Formula & Space group & System & Method & Remark & Result \\
\hline
AgCuSnTe3 & P21/m & (001) surface & BEEF-vdW, on RPBE's structures & relaxed again to a volume 11% larger than its try's & energy of adsorption E$_{ad}$ of hydrogen at the BEEF-vdW level 0.33 eV \\
ZrIr (010) surface & Cmcm, orthorhombic & slab: large & BEEF-vdW, on RPBE's structures & - & energy of adsorption E$_{ad}$ of hydrogen at the BEEF-vdW level -0.64 eV \\
CaMgPb & Pnma & (101) surface & BEEF-vdW, on RPBE's structures & - & energy of adsorption E$_{ad}$ of hydrogen at the BEEF-vdW level -0.72 eV; ΔE_CO* (BEEF-vdW) -0.73 eV; difference in adsorption energies (H minus CO) at the BEEF-vdW level 0.02 eV \\
Zr$_5$AlSb$_3$ (10$\bar{1}$0) surface & P6$_3$/mcm, hexagonal & - & BEEF-vdW, on RPBE's structures & - & energy of adsorption E$_{ad}$ of hydrogen at the BEEF-vdW level -0.95 eV \\
Sc3Pd4In & Im-3m & (110) surface, slab: large & BEEF-vdW, on RPBE's structures & - & energy of adsorption E$_{ad}$ of hydrogen at the BEEF-vdW level -0.47 eV; energy of adsorption E$_{ad}$ of oxygen at the BEEF-vdW level -2.56 eV; difference in adsorption energies ΔE$_{ads}$(H) − ΔE$_{ads}$(O) at the BEEF-vdW level 2.09 eV \\
Sr$_4$Pd$_3$Ge (001) surface & Pmm2, orthorhombic & - & BEEF-vdW, on RPBE's structures & - & energy of adsorption E$_{ad}$ of hydrogen at the BEEF-vdW level -0.32 eV; ΔE_CO* (BEEF-vdW) -1.30 eV; difference in adsorption energies (H minus CO) at the BEEF-vdW level 0.98 eV \\
Ti$_3$Si$_2$ (001) surface & P4/mbm, tetragonal & slab: large & BEEF-vdW, on RPBE's structures & - & energy of adsorption E$_{ad}$ of hydrogen at the BEEF-vdW level -1.04 eV; energy of adsorption E$_{ad}$ of sulfur at the BEEF-vdW level -4.65 eV; difference in adsorption energies ΔE$_{ads}$(H) − ΔE$_{ads}$(S) at the BEEF-vdW level 3.60 eV \\
MgPd$_2$ (210) surface & Pnma, orthorhombic & - & BEEF-vdW, on RPBE's structures & - & energy of adsorption E$_{ad}$ of hydrogen at the BEEF-vdW level -0.31 eV; ΔE_CO* (BEEF-vdW) -1.42 eV; difference in adsorption energies (H minus CO) at the BEEF-vdW level 1.12 eV \\
Ti$_4$VSi$_3$ (0001) surface & P$\bar{3}$1m, trigonal & slab: large & BEEF-vdW, on RPBE's structures & - & energy of adsorption E$_{ad}$ of hydrogen at the BEEF-vdW level -1.29 eV; ΔE_OH* (BEEF-vdW) -2.38 eV; difference in adsorption energies (H minus OH) at the BEEF-vdW level 1.09 eV \\
ThW$_2$SiC (112) surface & Cmcm, orthorhombic & - & BEEF-vdW, on RPBE's structures & - & energy of adsorption E$_{ad}$ of hydrogen at the BEEF-vdW level -0.98 eV \\
Pt$_8$Al (301) surface & I4/mmm, tetragonal & - & BEEF-vdW, on RPBE's structures & - & energy of adsorption E$_{ad}$ of hydrogen at the BEEF-vdW level -0.29 eV; energy of adsorption E$_{ad}$ of sulfur at the BEEF-vdW level -1.69 eV; difference in adsorption energies ΔE$_{ads}$(H) − ΔE$_{ads}$(S) at the BEEF-vdW level 1.40 eV \\
CrNi$_2$B$_4$ (001) surface & Immm, orthorhombic & - & BEEF-vdW, on RPBE's structures & - & energy of adsorption E$_{ad}$ of hydrogen at the BEEF-vdW level -0.01 eV \\
L21 Co$_2$FeSi (110) surface & - & - & BEEF-vdW, on RPBE's structures & - & energy of adsorption E$_{ad}$ of hydrogen at the BEEF-vdW level -0.51 eV; energy of adsorption E$_{ad}$ of sulfur at the BEEF-vdW level -2.17 eV; difference in adsorption energies ΔE$_{ads}$(H) − ΔE$_{ads}$(S) at the BEEF-vdW level 1.66 eV \\
Ni$_5$IrIn$_3$Sn$_3$ (100) surface & Pmm2, orthorhombic & - & BEEF-vdW, on RPBE's structures & - & energy of adsorption E$_{ad}$ of hydrogen at the BEEF-vdW level -0.54 eV; energy of adsorption E$_{ad}$ of sulfur at the BEEF-vdW level -1.42 eV; difference in adsorption energies ΔE$_{ads}$(H) − ΔE$_{ads}$(S) at the BEEF-vdW level 0.88 eV \\
Zr$_2$IrZn (100) surface & P2$_1$/m, monoclinic & slab: large & BEEF-vdW, on RPBE's structures & - & energy of adsorption E$_{ad}$ of hydrogen at the BEEF-vdW level -0.60 eV \\
Fe3Al2Si & P-3m1 & (10-12) surface & BEEF-vdW, on RPBE's structures & - & energy of adsorption E$_{ad}$ of hydrogen at the BEEF-vdW level -0.58 eV; energy of adsorption E$_{ad}$ of sulfur at the BEEF-vdW level -2.39 eV; difference in adsorption energies ΔE$_{ads}$(H) − ΔE$_{ads}$(S) at the BEEF-vdW level 1.80 eV \\
Ta$_4$Ni$_2$N (111) surface & Fd$\bar{3}$m, cubic & - & BEEF-vdW, on RPBE's structures & - & energy of adsorption E$_{ad}$ of hydrogen at the BEEF-vdW level -0.88 eV \\
Zr$_5$Pb$_3$Te (0001) surface & P6$_3$/mcm, hexagonal & - & BEEF-vdW, on RPBE's structures & - & energy of adsorption E$_{ad}$ of hydrogen at the BEEF-vdW level -0.86 eV \\
La4ZnTe3 & Pm-3m & (100) surface, slab: large & BEEF-vdW, on RPBE's structures & - & energy of adsorption E$_{ad}$ of hydrogen at the BEEF-vdW level -0.53 eV; energy of adsorption E$_{ad}$ of sulfur at the BEEF-vdW level -2.68 eV; difference in adsorption energies ΔE$_{ads}$(H) − ΔE$_{ads}$(S) at the BEEF-vdW level 2.14 eV \\
Ag3Sb & Pmmn & (001) surface & BEEF-vdW, on RPBE's structures & - & energy of adsorption E$_{ad}$ of hydrogen at the BEEF-vdW level 0.37 eV; ΔE_OOH* (BEEF-vdW) 3.69 eV; difference in adsorption energies (H minus OOH) at the BEEF-vdW level -3.32 eV \\
Mo2Ga2C & P63/mmc & (0001) surface & BEEF-vdW, on RPBE's structures & - & energy of adsorption E$_{ad}$ of hydrogen at the BEEF-vdW level -0.39 eV \\
Lu$_3$Th (0001) surface & P6$_3$/mmc, hexagonal & - & BEEF-vdW, on RPBE's structures & - & energy of adsorption E$_{ad}$ of hydrogen at the BEEF-vdW level -0.88 eV \\
Zr4CoCu & I422 & (211) surface, slab: large & BEEF-vdW, on RPBE's structures & - & energy of adsorption E$_{ad}$ of hydrogen at the BEEF-vdW level -0.98 eV \\
Ta$_4$MoC$_4$ (001) surface & I4/m, tetragonal & - & BEEF-vdW, on RPBE's structures & - & energy of adsorption E$_{ad}$ of hydrogen at the BEEF-vdW level -0.30 eV \\